Computed values

compound & symmetry & functional & elastic shear modulus [GPa] & Young's modulus [GPa] \\
\hline
2H-NbS₂ & - & r²SCAN & 25 & 61 \\
LiBi₂Te₄ & R3̄m, rhombohedral & r²SCAN+rVV10 & 6 & 16 \\